{"compound": "Janus SnSSe", "method": "rev-vdW-DF2", "volume per atom [Å3/atom]": 25.1}